First-principles data

ZrAs₂O₇ (No. 15), neutral missing O atom (v_O), in the oxygen-rich limit by DFT (r2SCAN) => formation energy E_f 2.33 eV
CuI with 10^15 zinc dopant atoms per cubic centimetre, synthesized at 250 °C with the anion share set to 1 by VASP (PBEsol with hybrid band edges) => log10 of the hole concentration in cm⁻³ 19.19, base-10 logarithm of the compensating charge per cubic centimeter 16.81
H₂N–Si–S–Si–Br surface dimer by VASP (PBE, initial state) => Si 2p core-level shift of the right atom 1.18 eV
calcite-type GaBO3 (R-3c) by DFT (r2SCAN) => hole self-trapping energy 0.70 eV, single-particle level of the hole polaron measured from the VBM 1.94 eV
YAgPb (No. 189) by DFT (r2SCAN) => enthalpy of formation -0.50 eV/atom
Sr₂Ir₃Ge (No. 166) by DFT (r2SCAN) => crystallographic density D_x 11.98 g/cc, energy of cohesion 5.22 eV/atom, DOS at the Fermi level 0.53 per eV per atom
LaPtAl₂ (No. 63) by DFT (r2SCAN) => crystallographic density D_x 7.52 g/cc, decomposition energy ΔE_d (compound minus competing phases) -19 meV/atom, DOS at the Fermi level 0.41 per eV per atom
(100)-oriented NbOBr₂ surface (No. 5) by band alignment in G0W0 (on r²SCAN's bands) => G₀W₀ ionization energy (IE) of the lowest-energy facet 6.76 eV, G0W0 electron affinity 4.60 eV